When ordered ZnSn0.5Si0.25Ge0.25N2 [No. 1] ((001) in-plane biaxial strain of -1%) is calculated with r²SCAN, the computed lowest direct bandgap is 1.587 eV.
We ran AM05 on ordered Cu2Sb0.5As0.5 [No. 99] ([100] axis strained by +2%, remaining dimensions unchanged) and found that its average DOS within approximately ±0.2 eV of the Fermi level is 0.314 states/eV per atom.